Calculated properties

excess boron atom in a-TaN, in one cell, at the highest saddle of the easiest endless path, with nearby atoms N 1.39, Ta 2.13, Ta 2.33, Ta 2.36 Å away; r2SCAN (remark: a learned potential made the glass; no mode is imaginary here, as the unstable one also moves the host); vibration frequency of the softest of the three boron modes in a static host: 212 cm^-1; B local vibrational mode (LVM) frequency (middle of three, fixed host): 558 cm^-1; vibrational frequency ν_max of B (highest of 3 modes, fixed host): 1093 cm^-1
reaction Ru(EtCp)2* → Ru(EtCp)* + (EtCp)* on Al-terminated RuAl(100) precovered with 6.2 CH3 per nm², periodic surface cell of 1.61 square nanometres; harmonic transition-state theory on rev-vdW-DF2 (remark: this method missed its lab check on clean surfaces' barriers; only an estimate, as no saddle converged; may be too fast, as any rise to the separated fragments isn't counted); log10(k_1/s⁻¹), forward step, T = 200 °C: -16.2; log10(k_1/s⁻¹), forward step, T = 300 °C: -11.2; log10(k_1/s⁻¹), forward step, T = 400 °C: -7.7; log10 γ (reaction probability per gas-phase collision with the surface, no blocking by the layer, 300 °C): -23.2
gaseous PH2(OSiMe3), name: (trimethylsiloxy)phosphine; G0W0@ωB97X-D3(BJ)//ωB97X-D3(BJ); binding energy of the occupied level numbered 13 from the HOMO, degenerate sets counted once: 17.1 eV
hydroxylated wurtzite ZnO(0001), with 5.6 bridging OH per nm², ordered monolayer of the aminosilane C10H17NSi (O-H* + R-SiMe2(NMe2) → O-SiMe2R* + HNMe2, R = phenyl), molecular coverage 2.77 nm⁻², 2 per periodic cell; rev-vdW-DF2 (remark: this kind of calculation missed its lab check; the polar slab has an unscreened field; includes a rearrangement of the surface); ML thickness (top atom of uncoated substrate to top atom of film, leaving out H): 5.3 Å
hexagonal lanthanum sesquioxide, C_O, spin-polarized, total moment 0 μB at charge state +6 and 1 μB at charge state +5, not the lowest-energy structure but a metastable one at charge state +5; r2SCAN (remark: it has rearranged away from the named sites; one charge is never the lowest (negative U); an unsure charge correction; one vibration describes it poorly; such barriers missed their lab check, and real ones can be far lower); Marcus activation energy for electron capture by the defect in charge state +6: 0.20 eV
SiN:H (Si-rich, amorphous, H content 13 at.%, model Si52N56H16), reaction Si-H + H2 → Si-H + H2 of one molecule with one Si-H bond, one 1.46 Å bond chosen as representative, whose attacked Si has 1 H, 2 N and 1 Si neighbours and whose leaving H has 1 Si; PBE0-D3(BJ) on r²SCAN+rVV10 geometries (remark: barely checked against measurements; the glass is a bond-switching model; other bonds change too; probably about 0.2 eV too low, to judge by coupled cluster on molecules); transition state energy E_TS (referenced to the free gas and pristine glass): 2.60 eV; barrier height from the molecule's lowest-energy configuration adjacent to the bond: 2.63 eV
β-gallium sesquioxide [C2/m], Ge_Ga–Fe_Ga complex, charge +1, spin 5/2, on the Ga site with 4 O at a mean 1.84 Å and the Ga site with 6 O at a mean 2.00 Å, about C1 symmetry, nucleus: O with 3 Ga at 1.85 to 2.09 Å and 1 Fe at 2.10 Å, 2.1 Å from the atom with the most spin; HSE06; local p-channel spin population (PAW-sphere projection): 0.058 electrons
tetragonal rutile tin(IV) oxide, In_Sn–Al_Sn complex, energetically preferred configuration in each charge state; HSE06 (remark: the supercell may bias an open shell's anisotropy; not checked against measurements); ΔE^f (q = -1, E_F = E_v, hydrostatic, ΔV/V_0 = -1.5%): -50 meV; ΔE^f (q = -1, E_F = E_v, hydrostatic, ΔV/V_0 = +1.5%): 41 meV; ΔE_form (-2% biaxial strain, (001) plane, q = -1, E_F at VBM): -28 meV; ΔE_form (+2% biaxial strain, (001) plane, q = -1, E_F at VBM): -6 meV; change in defect formation energy at -1% strain under uniaxial stress along [100], charge state -1, Fermi level at the VBM: 0 meV; change in defect formation energy at +1% strain under uniaxial stress along [100], charge state -1, Fermi level at the VBM: 3 meV
6-atom Sb cluster on hydroxylated monoclinic HfO2(-111), with 2.3 terminal OH and 2.3 bridging OH per nm², lowest-energy isomer identified, without surface reaction; HSE06+D3(BJ)//r²SCAN+rVV10 (remark: the same calculation in r2SCAN+rVV10 missed its lab check); cluster binding energy per atom vs. separated adatoms on the surface (positive = bound): 1.51 eV; E_b/n relative to isolated gas-phase atoms (positive = bound): 2.57 eV; ΔE of fission into supported clusters of size 4 and 2: 0.83 eV
a shorted capacitor of tetragonal (P4mm) KNbO3 (001) between Ir-ended IrAl(001) electrodes, 16 cation planes thick, ending in NbO2 below and KO above, CsCl-type IrAl strained to fit the film, abrupt single-domain model, polarized toward the top interface; r²SCAN+rVV10 (remark: not checked against measurements; the electrode is strained by up to 6.1%; sensitive to the k-mesh; carriers spilled into the film in r2SCAN+rVV10, so barriers and fields reflect a pinned band edge, not the interface); internal electric field along the film normal (positive along the polarization): -1.4 MV/cm
monoclinic ZrO2 [P21/c], Pd on Zr's site, net spin 1 μB at charge +1 and 0 μB at charge 0; r²SCAN + one-dimensional multiphonon theory with HSE06 coupling (remark: the same atoms are lower as another defect; the host also self-traps holes; from an extrapolated curve; such values missed their lab check badly, and real capture can be far faster); direct NMP hole capture cross section, 300 K, charge state 0: 5e-18 cm²
non-polar orthorhombic (Pbcn) ZrO2 with Sc on 12.5% of the cation sites and W on 6.25% of the cation sites, stress-free, one quasi-random Zr26Sc4W2O64 cell; HSE06 on r²SCAN+rVV10 geometries (remark: not checked against measurements); theoretical VBM–CBM gap (counting any defect levels): 4.3 eV